First-principles data

With ωB97M(2) with measured sublimation enthalpies, we obtain for the reaction MoO2(acac)2(g) → Mo(s) + 2 C2H2(g) + 6 CO(g) + 5 H2(g) (acac: acetylacetonate) (remark: the same calculation in ωB97M-V missed its lab check) a ΔH_r at 298 K of 11.14 eV. Calculations on the reaction RuCl2(CO)3(g) + 3/2 O2(g) → Ru(s) + 3 CO2(g) + Cl2(g) with CCSD(T) with measured sublimation enthalpies yield a ΔH_r at 298 K of -5.83 eV.